Calculated properties

With DFT-HSE06, we obtain for sodium magnesium hydride (NaMgH₃) (space group No. 227) a calculated least direct gap of 2.48 eV.

Calculations on PtMgAs (space group No. 216) with DFT-r2SCAN yield a net moment of 0.0 μB per atom.

With B3LYP-D3(BJ) saddle energies with OrbMol vibrations in transition-state theory and a hole-coating simulation, we obtain for GeHMe(CF)(OMe), 250 °C a log10 of the exposure that coats the hole, in Pa·s of 7.32.

With HSE06 defect energies in mass action, we obtain for 4H-SiC, doped with 10^20.3 cm⁻³ Al, grown at 2200 °C with anion share 1 a log10 of the holes per cm³ of 19.38, a log10 of the solubility per cm³ of 20.30 and a supersaturation of -0.000527 eV.

With DFT-r2SCAN, we obtain for Ga₃Fe₆Mn₃Ge₂ (space group No. 47) a density of 7.82 g/cm³, an energy above competing phases of 40 meV/atom, a cohesive energy of 3.97 eV/atom and a states at Fermi level of 0.47 per eV per atom.

With DFT-r2SCAN, we obtain for the (111) surface of RhPt4SnP (space group P4/mmm) a surface energy of 1.5 J/m².

Calculations on H in an interstitial position in Ga₂ZrGe (space group No. 139) with DFT-r2SCAN yield a binding energy of one added H atom of -0.85 eV, a volume that one added H atom takes up of 7.2 Å³ and a change of the cell's net moment with one H atom added of 0.00 μB.

With DFT-r2SCAN, we obtain for AlBe₄LiN₄ (space group No. 11) an energy of formation of -1.1 eV per atom.

With VASP (PBE), we obtain for lonsdaleite-structure carbon 10 microns thick with 5 × 10¹⁶ dopants per cm³ (remark: an upper limit) a log10 of the tunnelling current at breakdown of -20 A/cm².

With DFT-r2SCAN, we obtain for low-temperature orthorhombic lanthanum cuprate a density of 7.07 g/cm³, an energy above competing phases of 25 meV/atom and a cohesive energy of 6.15 eV/atom. In experiments on it, the density is 7.03 g/cm³ (single crystal, annealed in N2).

Calculations on the Pt-terminated Pt/Pd bilayer on Rh(111) at 150 °C and an imposed strain ε = −1.2% with RPBE harmonic vibrations yield a M-CO stretch of atop CO of 486 cm⁻¹.

Calculations on alpha-sodium aluminate with DFT-r2SCAN yield a depth of the self-trapped hole's level of 2.19 eV and a hole self-trapping energy of 0.77 eV.

With DFT-r2SCAN, we obtain for Cu₂SiSe₃ (space group No. 2) an energy of formation of -0.3 eV per atom.

With HSE (25% exact exchange, 33% in cubic BN) defect energies in mass action, we obtain for BP, doped with 10^19 cm⁻³ Be, grown at 1100 °C with anion share 0.5 a log10 of the holes per cm³ of 18.73 and a supersaturation of 0.123 eV.

With DFT-r2SCAN, we obtain for PtAg₂O₂ (space group No. 164) (remark: the magnetic order is undecided) a largest atomic moment of 0.17 μB, a magnetisation of 0.00 T, a size of the spin polarisation at Fermi level of 0.0 % and a lead of parallel spins over the best other order of -4 meV per magnetic atom.

With DFT-PBE, we obtain for the Rh₂BaB₂ (001) surface (space group No. 139) a surface energy of 0.8 J/m².

Calculations on the alpha-aluminium fluoride (011̄2) surface with r2SCAN+rVV10 yield an ionization potential of 10.1 eV.

With DFT-r2SCAN, we obtain for Ti₄As₅ (space group No. 164) a volume of 18 Å³ per atom.

With DFT-PBE, we obtain for AgBa₂Ge (space group No. 59) a net moment of 0.0 μB per atom.

Calculations on Rh4Al3Ge (space group Im-3m) with DFT-r2SCAN yield a volume of 13 Å³ per atom.

Calculations on BaIn2O4 (space group Pnma) with r2SCAN+rVV10 yield a density of 7.28 g/cm³, an energy above competing phases of -32 meV/atom and a cohesive energy of 4.95 eV/atom.

With DFT-r2SCAN, we obtain for tetragonal zinc fluoride an energy of formation of -2.6 eV per atom. When it is measured, the formation enthalpy is -764.4 kJ/mol (298 K, fluorine bomb calorimetry).

With DFT-PBE, we obtain for TcY₂ (space group No. 140) a density of 6.14 g/cm³, a cohesive energy of 5.09 eV/atom and a states at Fermi level of 1.21 per eV per atom.

With VASP (PBEsol with hybrid band edges), we obtain for magnesium-doped GaP with a dopant concentration of 10^17.5 cm⁻³, grown at 1000 °C with anion share 0.7 and a hydrogen partial pressure of 10^−2 bar a log10 of the holes per cm³ of 17.45, an acceptor level of 0.0392 eV and a supersaturation of -0.462 eV.

Calculations on SnMn₃C (space group No. 221) with DFT-r2SCAN yield a bulk modulus of 94 GPa, a shear modulus of 61 GPa and a Young's modulus of 151 GPa.

Calculations on Heusler AlVNi₂ with DFT-r2SCAN yield a calculated band gap of 0.0 eV. As measured, it has a band gap of 0 eV (Heusler, a metal, no gap).

Calculations on RhBa (space group No. 63) with DFT-r2SCAN yield an energy of formation of -0.2 eV per atom.

With DFT-PBE, we obtain for Sn₄Au₄Cs (space group No. 156) a volume of 29 Å³ per atom.

Calculations on lithium scandate (LiScO₂) (space group No. 141) with DFT-HSE06 yield a calculated band gap of 5.8 eV.

Calculations on silver sulphide (Ag₂S) (space group No. 63) with DFT-r2SCAN yield a net moment of 0.0 μB per atom.

Calculations on In2O3: In2O3 with 1 Ga, 1 Sn and 1 H added, and 2 In and 1 O removed, in charge state +2, structure 6f11c1 with our DFT code (PBEsol) yield an energy from the start of -0.45 eV.

Calculations on Na2ThTe3 (space group C2/c) with DFT-HSE06 yield a calculated least direct gap of 1.99 eV.